optB86b-vdW gives a neutral vacancy on the Ta sublattice (site 4 of 4) in Ta4WTe10 [Cm, no. 8] (45-atom cell) a mean density of states in a window of roughly ±0.4 eV centred on EF of 0.645 states/eV per atom.

r2SCAN predicts that MoAl5 [R-3c] has a mean density of states in a window of roughly ±0.4 eV centred on EF of 0.243 states/eV per atom.

mBEEF predicts that a neutral Al-on-Y antisite defect (4-fold site) in Y3Al2 [P4/mbm, no. 127] (30-atom cell) has a mean density of states in a window of roughly ±0.4 eV centred on EF of 0.852 states/eV per atom.

r2SCAN gives Se substituting for Ru in RuO2 [Pa-3] (6.25% Se) a mean density of states in a window of roughly ±0.4 eV centred on EF of 0.495 states/eV per atom.

BEEF-vdW predicts that HfTiNb2Co2Si4 [Cm, no. 8] has a mean density of states in a window of roughly ±0.4 eV centred on EF of 0.635 states/eV per atom and a HfNbCoSi2–TiNbCoSi2 mixing energy (C2/m endmembers as reference) of 3.791 meV/atom.

PBEsol predicts that Ru2Si [C2/m] has a mean density of states in a window of roughly ±0.4 eV centred on EF of 0.675 states/eV per atom.

r2SCAN gives Sc8Si4CN [Cmmm, no. 65] a mean density of states in a window of roughly ±0.4 eV centred on EF of 0.523 states/eV per atom and a Sc4Si2N–Sc4Si2C mixing energy (I4/mmm endmembers as reference) of -1.674 meV/atom.

PBEsol predicts that InGa3As2Sb2 [Pmm2] has a mean density of states in a window of roughly ±0.4 eV centred on EF of 0.047 states/eV per atom.

HSE12s predicts that Ge substituting for Ni in Ti2Ni [Fd-3m] (1 in 8) has a mean density of states in a window of roughly ±0.4 eV centred on EF of 0.575 states/eV per atom.

LDA gives I substituting for Te (site 1 of 4) in TiMoTe4 [P-3m1] (1 in 24) a mean density of states in a window of roughly ±0.4 eV centred on EF of 0.418 states/eV per atom.

HSE06 gives a neutral Pt-on-Al antisite defect in PtPd2Al [Fmmm, no. 69] (32-atom cell) a mean density of states in a window of roughly ±0.4 eV centred on EF of 0.496 states/eV per atom.

r2SCAN predicts that a neutral vacancy on the Al sublattice (site 3 of 3) in Ba2GaAl4Si3 [P-4m2, no. 115] (40-atom cell) has a mean density of states in a window of roughly ±0.4 eV centred on EF of 0.278 states/eV per atom.

TASK gives Ir3B2 [Fdd2] a mean density of states in a window of roughly ±0.4 eV centred on EF of 0.498 states/eV per atom.

PBEsol gives Ni3Fe5 [Cmmm] a mean density of states in a window of roughly ±0.4 eV centred on EF of 1.174 states/eV per atom, a spin polarization ratio near the Fermi energy of -11.26 %, a Hill-averaged shear modulus GH of 74.89 GPa, a VRH Young's modulus of 195.8 GPa, a frequency of the highest optical mode at Γ in the computed cell of 315.1 cm^-1 and a maximum site-projected spin moment of 2.451 Bohr magnetons.

PBEsol predicts that a substitutional Ag impurity at the Zn site in Pd7Au3Zn2 [Fmmm, no. 69] (1 in 6) has a mean density of states in a window of roughly ±0.4 eV centred on EF of 0.748 states/eV per atom.

optB86b-vdW gives a substitutional W impurity at the Cr site in CrPt2Ni [P4/mmm, no. 123] (25% W) a mean density of states in a window of roughly ±0.4 eV centred on EF of 1.036 states/eV per atom, a spin polarization ratio near the Fermi energy of 51.85 %, a net spin magnetic moment per cell of 9.277 Bohr magnetons and a maximum site-projected spin moment of 2.929 Bohr magnetons.

optPBE-vdW predicts that a substitutional Pd impurity at the Co site in CaCo2BP [I4mm, no. 107] (1 in 10) has a mean density of states in a window of roughly ±0.4 eV centred on EF of 0.456 states/eV per atom.

HSE06 predicts that a neutral Cu-on-Zn antisite defect in PdCuZn2 [P4/mmm, no. 123] (32-atom cell) has a mean density of states in a window of roughly ±0.4 eV centred on EF of 0.274 states/eV per atom.

r²SCAN+rVV10 predicts that a substitutional Li impurity at the Zn site (site 1 of 2) in CrZn6 [I4/mmm, no. 139] (1 in 24) has a mean density of states in a window of roughly ±0.4 eV centred on EF of 0.344 states/eV per atom, a spin polarization ratio near the Fermi energy of 0.20 %, a net spin magnetic moment per cell of 0.440 Bohr magnetons and a maximum site-projected spin moment of 3.153 Bohr magnetons.

r²SCAN+SOC predicts that a neutral Te-on-Sb antisite defect in AuSbTe2 [Cmmm, no. 65] (32-atom cell) has a mean density of states in a window of roughly ±0.4 eV centred on EF of 0.462 states/eV per atom.

rev-vdW-DF2 gives a substitutional Zn impurity at the Al site (site 1 of 2) in Ti3TaAl4 [C2/m, no. 12] (1 in 16) a mean density of states in a window of roughly ±0.4 eV centred on EF of 0.782 states/eV per atom.

rMS-RPBEl predicts that orthorhombic LaTiO3 [Pnma] (remark: doubtful) has a mean density of states in a window of roughly ±0.4 eV centred on EF of 0.481 states/eV per atom.

HSE06 predicts that Ga substituting for Al (next to 4 Pt) in Pt2CuAl3 [P-4m2] (1 in 12) has a mean density of states in a window of roughly ±0.4 eV centred on EF of 0.319 states/eV per atom.

r2SCAN gives a neutral vacancy on the Rh sublattice in HfZr2Rh2NiAl3 [Cm, no. 8] (27-atom cell) a mean density of states in a window of roughly ±0.4 eV centred on EF of 0.555 states/eV per atom.